With r²SCAN on r²SCAN+rVV10 geometries, we obtain for a vacuum-separated Hf0.5Zr0.5O2 (111) slab containing 6 cation planes and constructed from the non-centrosymmetric orthorhombic structure (space group Pca2_1) (polar axis c, Hf and Zr in alternate planes, with 1 × (OH⁻ added on the positive face and H⁺ added on the negative face), doped with 1 La for Hf and 1 interstitial H per 45 Å² cell, dopants in the outermost cation layer at the polarization's negative face) (remark: the same calculation in r2SCAN+rVV10 missed its lab check) a seg. energy w.r.t. mid-film (negative means favorable) of -2.291 eV per La.